PBE predicts that Sn3GeF8 [C2] (remark: doubtful: it includes the strain energy of another functional's geometry) has a SnF2–GeF2 mixing energy (P41212 endmembers as reference) of -0.777 meV/atom.